LaCo4B (P6/mmm), substitutional Zr impurity at the La site (ZrLa) (18-fold site), 1 out of 6 by PBEsol+SOC -> electronic density of states near the Fermi level (within about 0.4 eV) 1.146 states/eV per atom, total spin moment ms of the cell 18.34 μ_B, maximum local spin moment 1.500 μ_B, maximum absolute local orbital moment 0.124 μ_B
Zr4GaPN2 (P-6m2) by r2SCAN -> electronic density of states near the Fermi level (within about 0.4 eV) 0.292 states/eV per atom
ScCo2NiC (P4/mmm) by r2SCAN -> electronic density of states near the Fermi level (within about 0.4 eV) 0.633 states/eV per atom
Mn2CoB2 (Cmmm), substitutional Pd impurity at the Co site (PdCo), 1 out of 6 by optPBE-vdW -> electronic density of states near the Fermi level (within about 0.4 eV) 0.695 states/eV per atom, DOS spin polarization near EF -13.94 %, total spin moment ms of the cell 33.19 μ_B, maximum local spin moment 2.290 μ_B
Ti4AgCu3Al4 (Amm2), neutral Al-on-Ti antisite defect (AlTi) (next to 1 Ag, 5 Al, 6 Cu and 4 Ti), supercell size: 36 atoms by vdW-DF -> electronic density of states near the Fermi level (within about 0.4 eV) 0.793 states/eV per atom, DOS spin polarization near EF -5.34 %, maximum local spin moment 1.006 μ_B
CaPtN (P4_2/mmc), neutral Ca monovacancy (VCa), supercell size: 24 atoms by PBEsol (remark: doubtful) -> electronic density of states near the Fermi level (within about 0.4 eV) 0.321 states/eV per atom
Nb2B3 (Cmcm) by r2SCAN -> electronic density of states near the Fermi level (within about 0.4 eV) 0.272 states/eV per atom
IrPt4Pd3 (C2/m) by r²SCAN+D3(BJ)+SOC -> electronic density of states near the Fermi level (within about 0.4 eV) 1.314 states/eV per atom